Simulation summary

formula & symmetry & system & functional & remark & result \\
\hline
FeV₂N₃ & P6̄m2, hexagonal & Va_N (q = 0) defect & r²SCAN & - & ΔM_tot per vacancy 0.00 Bohr magnetons \\
TaB & I41/amd & slab: large & r²SCAN & −0.29 eV on another face & r²SCAN adsorption energy of H -0.52 eV \\